Formula	Symmetry	Case	Theory	Calculated electronic band gap [eV]
PtH4	I41md	-2% biaxial strain in the (001) plane	DFT-PBEsol	2.1